First-principles data

CrAgIn8 [#129] was studied in r²SCAN, where its magnetic moment equals 0.00 μB per atom.
InHfSbS5 [Pnma] was studied in r2SCAN+rVV10, where its volume equals 24.5 Å³ per atom.
Within r²SCAN, Mn2ZnAl [Fm-3m] is found to have a lead of parallel spins over the best other order of 12 meV per magnetic atom.
Bi2Ge2Se5 [#164] was studied in r2SCAN+rVV10, where its shear modulus equals 20 GPa and its Young's modulus equals 49 GPa.